First-principles data

crystal, symmetry, system, method, result, measured
rutile TiO2, P42/mnm, +0.75% biaxial strain in the (100) plane, HSE06, computed band gap 3.32 eV, "unstrained TiO2 (rutile, P42/mnm): band gap = 3.0 eV (direct)"
NaCl-type gadolinium monobismuthide, -, -0.8% isotropic strain within the (111) plane, PBEsol, "largest spin moment on one atom 6.779 μB; energy relative to the unstrained cell 1.135 meV/atom; mean in-plane stress, positive in tension -0.646 GPa", -
CrF7K3, "P4/mbm, #127", "spin-polarized, FM", PBEsol, largest spin moment on one atom 1.859 μB, -
PtPdNi2Si4, Pm, +0.8% biaxial strain in the (010) plane, MACE-MPA-0 (machine-learned potential), volume 13.6 Å³ per atom, -